Calculated properties

Calculations on a hexagonal Mg$_{3}$Sn(0001) slab (#194) (d$_{slab}$ = 12.8 Å) with LDA yield a work function of 3.8 eV.
Calculations on the (001) surface of orthorhombic PtSi (Pnma) (8.9 Å film) with PBEsol yield a work function of 4.9 eV. Experiment gives PtSi (Pnma) a work function of 4.97 eV.
With LDA, we obtain for an α-moly disilicide(001) slab (d$_{slab}$ = 15.6 Å) a work function of 4.6 eV. In experiments on MoSi2 (I4/mmm), the work function is 4.73 eV.
Calculations on a film, in (111) orientation, of elemental tin (roughly 8 angstroms thick) with LDA yield a work function of 3.9 eV.